{"compound": "Ru thermal ALD process CpRu(CO)2Et/O3 on Ru(10-11)", "system": "doses: 10 Pa for 2 s then 100 Pa for 10 s, with 5 s purges", "method": "a mean-field microkinetic model on optB88-vdW//rev-vdW-DF2 (worse than guessing on published processes)", "remark": "this model missed its lab check; the model has no sink for the precursor's carbon, so any that stays limits growth; no sign that the precursor is stable; saturation is unsure, as dense layers rebuild the surface", "upper bound of the ALD temperature window, 50–400 °C scan [°C]": 400}
{"compound": "thermally driven ALD of Ir on Ir(211) with iridium 2,4-pentanedionate, Ir(C5H7O2)3, followed by NH3", "system": "doses: 10 Pa for 2 s then 100 Pa for 10 s, with 5 s purges, acac: acetylacetonate", "method": "a mean-field microkinetic model on r²SCAN+rVV10//rev-vdW-DF2 (worse than guessing on published processes)", "remark": "this model missed its lab check; every site acts as a step edge in the model; the model has no sink for the precursor's carbon, so any that stays limits growth; no sign that the precursor is stable", "upper bound of the ALD temperature window, 50–400 °C scan [°C]": 400}